| Compound | Space group | Method | Unit-cell parameter a [angstrom] | Cell parameter along the b axis [angstrom] | Lattice parameter c [angstrom] |
|---|---|---|---|---|---|
| HfZr2Pd4As4 | P1, no. 1 | r2SCAN | 3.914 | 6.632 | 7.694 |